First-principles data

## AsLiSe$_{2}$ in No. 12, started as P-1
DFT (PBE) results
remark: doubtful: it includes the strain energy of another functional's geometry
energy per atom referenced to the C2/m structure: -0.05 meV/atom

## elemental selenium in No. 55
revPBE results
remark: doubtful: it includes the strain energy of another functional's geometry
energy per atom referenced to the C2/m structure: 2.97 meV/atom

## HfZrO4 in Cmmm
SCAN results
remark: doubtful: it includes the strain energy of another functional's geometry
energy per atom referenced to the C2/m structure: 10.76 meV/atom

## α-gallium sesquioxide in No. 167
GFN1-xTB (tight binding) results
energy per atom referenced to the C2/m structure: 115.7 meV/atom

## tellurium in No. 221
revTPSS results
remark: doubtful
energy per atom referenced to the C2/m structure: 16.06 meV/atom

## ZrTiN2 in P4/mmm
r2SCAN meta-GGA results
remark: doubtful: it includes the strain energy of another functional's geometry
energy per atom referenced to the C2/m structure: 13.28 meV/atom

## NaTl-type InNa
MS2 results
remark: doubtful: it includes the strain energy of another functional's geometry
energy per atom referenced to the C2/m structure: -89.51 meV/atom

## open-framework elemental silicon (Si24) in No. 63
DFT (PBEsol) results
remark: doubtful: it includes the strain energy of another functional's geometry
energy per atom referenced to the C2/m structure: 21.90 meV/atom

## bismuth(I) iodide in No. 194
LDA (VWN) results
remark: doubtful: it includes the strain energy of another functional's geometry
energy per atom referenced to the C2/m structure: 686.4 meV/atom

## CuAu-ordered Ga$_{0.5}$Al$_{0.5}$N
r2SCAN meta-GGA results
energy per atom referenced to the C2/m structure: -187.3 meV/atom

## rutile HfO2 in P42/mnm
AM05 results
remark: doubtful: it includes the strain energy of another functional's geometry
energy per atom referenced to the C2/m structure: -18.50 meV/atom

## ordered Mg$_{0.5}$Zn$_{0.5}$O in No. 166
DFT (PBE) results
remark: doubtful: it includes the strain energy of another functional's geometry
energy per atom referenced to the C2/m structure: 2.91 meV/atom

## Pb2SSe in R-3m
WC results
remark: doubtful: it includes the strain energy of another functional's geometry
energy per atom referenced to the C2/m structure: -2.20 meV/atom

## TiNbN2 in I41/amd
DFT (PBE) results
remark: doubtful: it includes the strain energy of another functional's geometry
energy per atom referenced to the C2/m structure: 2.48 meV/atom

## sapphire (aluminum(III) oxide)
PET-MAD-S 1.6 (machine-learned potential) results
energy per atom referenced to the C2/m structure: -15.86 meV/atom